| crystal | system | functional | remark | result |
|---|---|---|---|---|
| the aqueous equilibrium [Pt(C2H7NO)(H2O)2]²⁺ ⇌ [Pt(C2H6NO)(H2O)2]⁺ + H⁺ | ligand, in any protonation state: ethanolamine | ωB97M-V/SMD//B3LYP-D4 with no outer waters and a literature proton hydration energy | this method missed its lab check; the method's mean absolute error on like measurements is 4.1 log units | pKa (25 °C) -1.6; ΔG°_rxn(25 °C) -9.2 kJ/mol |
| [Pt(C2H8N2)(H2O)2]2+ = [Pt(C2H8N2)(OH)(H2O)]+ + H+ (aqueous) | ligand, in any protonation state: ethylenediamine | r2SCAN-D4/SMD//B3LYP-D4 with no outer waters and a literature proton hydration energy | the same calculation in ωB97M-V/SMD missed its lab check; the method's mean absolute error on like measurements is 4.0 log units | pKa (25 °C) 2.3 |
| the aqueous equilibrium [Ga(CH3N5)2(OH)2(H2O)2]⁺ ⇌ [Ga(CH2N5)(CH3N5)(OH)2(H2O)] + H2O + H⁺ | ligand, in any protonation state: 5-aminotetrazolate | ωB97M-V/SMD//B3LYP-D4 with no outer waters and a literature proton hydration energy | this method missed its lab check; the method's mean absolute error on like measurements is 4.1 log units | pKa (25 °C) 0.6; ΔG°_rxn(25 °C) 3.3 kJ/mol |
| aqueous-phase deprotonation [La(C2H7O7P2)(H2O)7]²⁺ → [La(C2H6O7P2)(H2O)6]⁺ + H⁺ + H2O | ligand, in any protonation state: 1-hydroxyethane-1,1-diphosphonate | ωB97M-V/SMD//B3LYP-D4 with 12 explicit outer waters | this method missed its lab check; the method's mean absolute error on like measurements is 1.6 log units | pKa (25 °C) -3.5; ΔG°_rxn(25 °C) -20.1 kJ/mol |
| [Y(C2H4NO2)(H2O)6]2+ = [Y(C2H4NO2)(OH)(H2O)5]+ + H+ (aqueous) | ligand, in any protonation state: glycinate | ωB97M-V/SMD//B3LYP-D4 with no outer waters and a literature proton hydration energy | this method missed its lab check; the method's mean absolute error on like measurements is 4.1 log units | pKa (25 °C) 7.4; ΔG°_rxn(25 °C) 42.4 kJ/mol |
| [Sc(C2H5NO2)(OH)(H2O)4]2+ = [Sc(C2H4NO2)(OH)(H2O)4]+ + H+ (aqueous) | ligand, in any protonation state: glycinate | r2SCAN-D4/SMD//B3LYP-D4 with 12 explicit outer waters | the same calculation in ωB97M-V/SMD missed its lab check; the method's mean absolute error on like measurements is 2.6 log units | pKa (25 °C) 4.3 |
| acid dissociation [Fe(C5H7O2)(H2O)4]⁺(aq) ⇌ [Fe(C5H7O2)(OH)(H2O)2](aq) + H2O + H⁺(aq) | ligand, in any protonation state: acetylacetonate | ωB97M-V/SMD//B3LYP-D4 with no outer waters and a literature proton hydration energy | this method missed its lab check; the method's mean absolute error on like measurements is 4.1 log units | pKa (25 °C) 9.6; ΔG°_rxn(25 °C) 54.9 kJ/mol |
| the aqueous equilibrium [Sr(NO3)(H2O)8]⁺ ⇌ [Sr(NO3)(OH)(H2O)6] + H2O + H⁺ | ligand, in any protonation state: nitrate | r2SCAN-D4/SMD//B3LYP-D4 with 12 explicit outer waters | the same calculation in ωB97M-V/SMD missed its lab check; the method's mean absolute error on like measurements is 2.6 log units | pKa (25 °C) 11.0 |